DFT results

| Formula | Case | Functional | Remark | EA [eV] |
|---|---|---|---|---|
| BiSb₅Se₉ | ultrathin sheet | HSE06@PBE | - | 4.64 |
| molybdenum ditelluride | ultrathin sheet, +4.8% uniaxial strain along the shortest lattice vector | DFT-PBEsol | - | 3.98 |
| ordered AlSe₀.₅S₀.₅ | ultrathin sheet, +1.5% equibiaxial in-plane strain | DFT-HSE06 | - | 3.77 |
| ordered In₀.₅Ga₀.₅S | ultrathin sheet, in the unit cell of InGaSe₂ | DFT-PBEsol | doubtful | 4.99 |
| indium monoselenide | ultrathin sheet | AM05 | - | 4.33 |
| ZrSSe | ultrathin sheet | revPBE | - | 5.18 |
| ordered Mo₀.₅W₀.₅Se₂ | ultrathin sheet | HSE06@PBE | - | 3.23 |
| manganese(II) bromide | ultrathin sheet | DFT (LDA) | not the ground state | 4.71 |
| Sn₃SSe₅ | ultrathin sheet | DFT-PBE | doubtful | 5.28 |
| PbSnO₂ | ultrathin sheet, -1.5% uniaxial strain along the shortest lattice vector | DFT (LDA) | doubtful | 3.10 |
| vanadium disulfide | ultrathin sheet | BLYP | - | 5.63 |
| In2SbBr | sheet | RPBE | - | 3.35 |